Calculated properties

With r²SCAN+rVV10, we obtain for tBuCOOH adsorbed on β-Si3N4(0001) with 6.0 NH2 and 6.0 NH per nm² (coverage 0.67 per nm², intact) a shortest donor-H-to-acceptor distance in O-H···N hydrogen bonds from the adsorbate of 1.58 Å, a largest change in d(O–H) from the free to the adsorbed molecule of 0.077 Å and a largest change in d(C–O) from the free to the adsorbed molecule of -0.035 Å.
Calculations on an O atom (neighbours Ga at 1.88 Å (which has 4 O), Ga at 2.01 Å (5 O), Zn at 2.08 Å (5 O), In at 2.19 Å (6 O)) in glassy InGaZnO$_4$ (defect-free, quenched sample 6, 1 eV broadening, energy scale calibrated to ZnO's measured peak) with r²SCAN with a full core hole (remark: such values missed their lab check; a learned potential made the glass) yield an E$_{onset}$ (O K-edge, σ = 0.25 Mb) of 532.54 eV, a centre of gravity of the oxygen K-edge X-ray absorption spectrum over 528–548 eV of 538.96 eV, a location of the 1st of 2 maxima in the O K-edge absorption cross-section of 534.1 eV and an O K-edge photoabsorption peak location (no. 2 of 2) of 539.0 eV.
With HSE06 on r²SCAN geometries, we obtain for an O atom (bonded to 1 In and 3 Zn; 3.21 Å from the defect) at interstitial H (charge -1; as a hydroxyl; nearest metals Ga at 2.3 Å, Zn at 2.4 Å, Zn at 2.7 Å, Zn at 2.8 Å and In at 3.0 Å) in a-InGaZnO (In:Ga:Zn = 1:3:6) (remark: such values missed their lab check; a learned potential made the glass; metals trap two of the electrons, and in HSE06 such forms are almost never as stable as charge +1) a ¹⁷O quadrupole coupling C_Q (eQV_zz/h) of -2.71 MHz.
Calculations on an O atom (neighbours Ga at 1.83 Å (which has 4 O), Ga at 1.92 Å (4 O), In at 2.12 Å (5 O); 3.94 Å from the defect) at an O vacancy (charge +2; the missing O was bonded to 1 In and 2 Ga; nearest metals Ga at 1.7 Å, Ga at 1.8 Å, In at 2.1 Å, Ga at 3.0 Å and Ga at 3.2 Å) in In-Ga-O in the amorphous phase (In:Ga at. ratio 1:1) (1 eV broadening, energy scale calibrated to ZnO's measured peak) with r²SCAN with half a core hole (remark: such values missed their lab check; a learned potential made the glass) yield an E$_{onset}$ (O K-edge, σ = 0.25 Mb) of 532.64 eV, a centre of gravity of the oxygen K-edge X-ray absorption spectrum over 528–548 eV of 539.01 eV, a location of the 1st of 3 maxima in the O K-edge absorption cross-section of 536.6 eV, an O K-edge photoabsorption peak location (no. 2 of 3) of 538.6 eV and an energy of the 3rd of 3 peaks in the O K-edge XAS spectrum of 544.8 eV.
Calculations on wurtzite GaN with In on 16.7% of the cation sites ((0001) film at 0% biaxial strain, one quasi-random Ga40In8N48 cell) with DFT (LDA) (remark: not checked against measurements) yield a κ$_⊥$ (static, perpendicular to c, fixed strain) of 10.32 and an ε$_{zz}$ (static, z ∥ c) at constant strain of 11.40.
Calculations on thermal ALD of Al3Sc on Al/Sc-terminated Al3Sc(111) from Sc(MeCp)3, then Al(CH3CH(CH2)CH3)3 (doses: 10 Pa for 2 s then 100 Pa for 10 s, with 5 s purges) with a mean-field microkinetic model on r²SCAN+rVV10//rev-vdW-DF2 (worse than guessing on published processes) (remark: this model missed its lab check; growth from the precursor alone may be false; the precursor already loosens a ligand as it lands; the model has no sink for the precursor's carbon, so any that stays limits growth; the cycles deposit an excess of the co-reactant's metal, with solid C favoured; the co-reactant alone keeps depositing its own metal) yield a net Al deposition per ALD cycle at 200 °C of 5.0 atoms/nm², a net Sc deposition per ALD cycle at 200 °C of 0.00 atoms/nm², a net Al deposition per ALD cycle at 400 °C of 2000 atoms/nm² and a net Sc deposition per ALD cycle at 400 °C of 0.00 atoms/nm².
With HSE06 on r²SCAN geometries, we obtain for an O atom (bonded to 1 In and 3 Zn; 3.24 Å from the defect) at interstitial H (charge -1; as a hydroxyl; nearest metals Ga at 2.4 Å, Zn at 2.6 Å, In at 3.0 Å, Ga at 3.1 Å and Zn at 3.3 Å) in a-InGaZnO (In:Ga:Zn = 1:3:2) (remark: such values missed their lab check; a learned potential made the glass; metals trap two of the electrons, and in HSE06 such forms are almost never as stable as charge +1; includes a lasting rearrangement of the glass) a ¹⁷O quadrupole coupling C_Q (eQV_zz/h) of -3.37 MHz.
With transition-state theory on ωB97M-V//r²SCAN+rVV10, we obtain for bis(cyclopentadienyl)dimethylhafnium adsorbed on a full inhibitor layer of acetic acid (bound by AcOH + OH* → C2H3O2* + H2O; 3.4 per nm²), less one molecule per cell, on amorphous SiO2 with 4.1 OH per nm² (1.45 nm² cell) (remark: not checked against measurements; one patch of a glass that a learned potential made; the slab has a lower form; with estimated vibrations) a k$_B$ T² d ln k$_{des}$/dT for molecular desorption at 250 °C of 0.77 eV, a log10 of the rate constant for non-dissociative desorption in s⁻¹ at 150 °C of 8.6, a log10 of the rate constant for non-dissociative desorption in s⁻¹ at 250 °C of 10.4 and a log10 of the rate constant for non-dissociative desorption in s⁻¹ at 350 °C of 11.5.
Calculations on Ni5Al3 [Cmmm] (0.2 at.% excess Ni, with the a axis shorter than b) with PBEsol + transition-state theory with r²SCAN vibrations (remark: the same calculation in r2SCAN missed its lab check on diffusion in compounds; a lower path may exist) yield an Arrhenius activation energy of the b-axis mass-transport diffusion coefficient of complete formula units (not a tracer coefficient) at 300 °C of 3.38 eV, a log10 of the mass-transport (not tracer) diffusion coefficient of whole formula units in cm²/s at 100 °C along the b axis of -46.4, a log10 of the mass-transport (not tracer) diffusion coefficient of whole formula units in cm²/s at 300 °C along the b axis of -30.5 and a log10 of the mass-transport (not tracer) diffusion coefficient of whole formula units in cm²/s at 400 °C along the b axis of -26.1.
Calculations on H_i in a-In-Zn-O (In:Zn = 1:1) (mean over sites) with HSE06 (relaxed in HSE06) (remark: a learned potential made the glass; not checked against measurements; some of its traps are shallow in r2SCAN, and may ionise in a larger cell) yield an energy difference at charge -1 (hydroxyl next to two trapped electrons minus hydride) of -0.49 eV.
With rev-vdW-DF2, we obtain for SiH$_2$I* → SiHI* + H* on the Ni/Si-terminated NiSi(010) surface (lattice parameters b < a < c) (remark: not checked against measurements) a ΔE$_{rxn}$ (species adsorbed separately) of -0.69 eV.
With r²SCAN-D4//ωB97X-D3(BJ), we obtain for gaseous NiCpH (name: (cyclopentadienyl)hydridonickel) (remark: the singlet is spin-contaminated, so the true gap is probably about twice this) a singlet energy relative to the triplet (without ZPE) of 0.33 eV.
With CCSD(T)//ωB97X-D3(BJ), we obtain for the reaction OCH$_2$CF$_3$(g) + e⁻ → CF$_3$CHO(g) + H⁻(g) (parent molecule: 2,2,2-trifluoroethoxyl radical) (remark: not checked against measurements) a thermodynamic energy threshold E$_{thr}$ at 0 K of 0.24 eV.
Calculations on a Ru vacancy paired with a substitutional Co dopant in Ru (in the lowest form on its migration path) with DFT-PBEsol (remark: a rival form or path lies close; this method missed its lab check) yield a trace of the relaxation volume tensor of -6.9 Å^3.
With r²SCAN+rVV10, we obtain for the band of the antisymmetric Si-H stretch of SiH3 bonded to Si (one mode per cell) at the reacting site after the step Si2H6(g) → Si2H5* + H* (at two bonded surface atoms (bare Ge and bare Ge)) on (110)-oriented germanium with hydrogen surface termination outside the reaction site (1.4 nm² cell) (remark: the product may have lower forms) an avg. bond length (stretching bonds) of 1.483 Å and a Cartesian interatomic force constant along the bond of 16.8 eV/Å².
Calculations on one Xe atom in a-SiCN:H (39 at.% H, Si$_{36}$N$_{22}$C$_{28}$H$_{54}$) (at one cell's lowest site, centred 2.11 Å from the nearest atom of the undisturbed glass, closest contact Xe to H 2.76 Å) with r²SCAN+rVV10 (remark: not checked against measurements; the glass is a bond-switching model) yield a dissolution energy (referenced to the free gas, negative if favorable) of 0.21 eV and a zero-point energy correction to the solution energy of 0.01 eV.
Calculations on Si3Ge (P-4m2) with Te on 12.5% of the Ge sites (1.5×10²¹ cm⁻³) (ordered alloy, periodic array of neutral dopants, at the undoped r2SCAN lattice, no spin-orbit coupling) with LAK on r²SCAN geometries (remark: not checked against measurements; the sampled k-points may miss some valleys) yield an E$_F$ − E$_C$ (undoped host with the same number of electrons in jellium) of 0.664 eV.
With DFT (LDA), we obtain for KTaO$_3$ with the perovskite structure ((001) film at +3% biaxial strain, space group Amm2) (remark: not checked against measurements) an energy of the strained cell relative to the stress-free cell of 130.1 meV per formula unit and an average in-plane stress (tensile positive) of 8.8 GPa.
Calculations on an In atom (with a share of the trapped electrons; neighbours O at 2.15, 2.15, 2.28, 2.40 and 2.59 Å; nearest metal In at 2.90 Å; 2.73 Å from the defect) at interstitial H (charge -1; as a hydroxyl; nearest metals In at 2.6 Å, In at 2.6 Å, In at 2.7 Å, Ga at 2.8 Å and In at 2.8 Å) in a-InGaZnO (In:Ga:Zn = 2:2:1) with HSE06 on r²SCAN geometries (remark: such values missed their lab check, which had only other elements; a learned potential made the glass; it may ionize in a larger cell; metals trap two of the electrons, and in HSE06 such forms are almost never as stable as charge +1) yield a QCC C_Q for In-115 of 325 MHz and a quadrupolar asymmetry parameter η$_Q$ of 0.14.
Calculations on a freestanding (011)-oriented Hf$_{0.5}$Zr$_{0.5}$O$_2$ thin film 8 cation layers thick, cut from the ferroelectric orthorhombic Pca2_1 phase (polar axis c, Hf and Zr in alternate planes, with 3 H2O taken up on each face per 37 Å² cell) with one-shot HSE06 on r²SCAN+rVV10 orbitals and geometries (remark: not checked against measurements) yield a bulk energy difference ΔE, parent phase minus monoclinic (P21/c) phase of 66.1 meV per cation.
With r²SCAN+rVV10, we obtain for bis(cyclopentadienyl)ruthenium adsorbed on a full inhibitor layer of butanethiol (bound by BuSH → C4H9S* + ½ H2; 6.1 per nm²), less one molecule per cell, on clean (111) surface of copper (1.48 nm² cell) (remark: not checked against measurements) a ΔE$_{ads}$ for the molecularly adsorbed state (negative = stable) of -0.50 eV.
Calculations on one extra Zn atom in organosilicate glass (SiCOH) with a 1:1 methyl:Si ratio (Fermi level at mid-gap) with r²SCAN+rVV10 on r²SCAN geometries (remark: not checked against measurements; the glass is a bond-switching model; no lower charge was tried) yield an energetically favored charge state of 0.00 e.
Calculations on the gas-phase reaction between SiF$_4$ and SiH$_2$ yielding the insertion product SiH$_2$FSiF$_3$ with ωB97X-D3(BJ) yield a r(Si–F) of the reacting bond in the first reactant of 1.57 Å, a Mayer bond order of the first reactant's reacting silicon–fluorine bond of 1.20 and a Hirshfeld stockholder charge of the first reactant's silicon atom of 0.69 e.
With rev-vdW-DF2, we obtain for an ordered monolayer of the phosphonic acid C12H27O3P (R-PO(OH)2 → RPO3H* + ½ H2, R = dodecyl) on pristine (110) facet of Mo (4.09 molecules per nm², 2 per cell) a N$_{gauche}$ in the tails of 0 per cell, a mean count of surface attachment bonds of 3 per molecule and an average distance from the adsorbate's O to the surface Mo atoms it is bonded to of 2.28 Å.
Calculations on wurtzite AlN alloyed with Be and Ge at 8.33% and 8.33% of the cation sites, respectively (stress-free, one quasi-random Al40Be4Ge4N48 cell) with r²SCAN+rVV10 (remark: not checked against measurements) yield a unit-cell dimension a of 3.087 Å and a unit-cell dimension along the c axis of 4.951 Å.
Calculations on perovskite-phase SrTiO$_3$ with In occupying 1 of the Ti sites and F occupying 1 of the O sites in 8 formula units (lowest arrangement found, stress-free, space group P1, pseudocubic axes a ≤ b ≤ c, single domain at 0 K and fixed strain) with DFT-PBEsol (remark: the same calculation in r2SCAN+rVV10 missed its lab check; seems to include a switch that may be irreversible; the cell is polar, so this may be a frozen ferroelectric's response; omits the quantum motion that keeps real SrTiO3 non-polar) yield a differential permittivity along a averaged over fields from −1 to +1 MV/cm of 207, a change in a-axis polarization from 0 to 1 MV/cm for the field polarity with the smaller response of 6.91 μC/cm2, an ESD at 1 MV/cm along a (stiffer bias polarity) of 3.08 J/cm³, an a-axis polarisation induced by a field of 1 MV/cm in the more polarisable sense of 29.53 μC/cm2 and an a-axis stored energy density U at 1 MV/cm for the softer polarity of 4.98 J/cm³.
With HSE06 on r²SCAN+rVV10 geometries, we obtain for monolayer GeS (SnS type) (at -2% strain along the armchair axis with the other axis held, relaxed from a polar start) (remark: not checked against measurements) a calculated electronic band gap of 2.35 eV.
Calculations on the surface reaction PF_ads → F_ads + P_ads on the Si termination of IrSi(011) (cell parameters b < a < c) with RPBE//rev-vdW-DF2 (remark: not checked against measurements) yield a ΔE$_{rxn}$ (species adsorbed separately) of -0.89 eV.
Calculations on the gas-phase silylation ReF6 + SiH4 → Re(SiH3)F5 + HF with ωB97M-V//ωB97X-D3(BJ) (remark: not checked against measurements; strong spin-orbit coupling is left out) yield a molar reaction enthalpy Δ$_r$H at T = 298 K of 45.0 kJ/mol, a ΔG of reaction at 100 °C and 1 bar of 37.4 kJ/mol, a ΔG of reaction at 200 °C and 1 bar of 35.3 kJ/mol, a ΔG of reaction at 300 °C and 1 bar of 33.2 kJ/mol and a ΔG of reaction at 400 °C and 1 bar of 30.9 kJ/mol.
With r²SCAN ΔSCF on r²SCAN+rVV10 geometries, we obtain for a surface O atom (bonded to 2 Ga, and to Si of the adsorbate; 0.2 Å above the adsorbate-free surface's top heavy atom) beside the adsorbed product of the step SiMe3(NMe2) → SiMe3* + NMe2* on β-Ga$_2$O$_3$ (010) surface without adsorbates (coverage 0.73 per nm²) (remark: its lab check passed, but had no case like this; the surface is metastable, as it has a lower form; the product may have lower forms) an O 1s binding energy (referenced to the vacuum level of the adsorbate-free surface, calibrated to one measured line) of 537.40 eV, an oxygen 1s core-electron binding energy shift (ΔCEBE) from the same level in the substrate of 1.06 eV, an initial-state contribution to the O 1s core-level shift relative to the substrate peak of 0.92 eV and an O 1s XPS shift due to final-state effects, measured from the substrate's own peak of 0.14 eV.
With DFT-HSE06, we obtain for Pb substituting for Al in sapphire (Al$_2$O$_3$) (remark: spin-orbit coupling matters here, and is left out; a charge may not be stable; the host's gap may be too narrow; this method missed its lab check) a (+/0) charge transition level above the VBM of 4.13 eV, a donor ionization energy (+/0) of 3.98 eV, an acceptor ionization energy (0/-) of 4.29 eV and a (0/-) charge transition level below the CBM of 3.82 eV.
Calculations on gaseous InBr2I⁺ (doublet, cation of: dibromoiodoindium) with ωB97X-D3(BJ) yield a Hirshfeld atomic charge of In of 0.68 e, a minimum Hirshfeld charge on a single Br atom of -0.01 e, a highest q$_{Hirshfeld}$ among the Br atoms of 0.04 e, a Hirshfeld atomic charge of I of 0.29 e, a Hirshfeld atomic spin population of indium of 0.01 and a min. Hirshfeld spin on one Br atom of 0.00.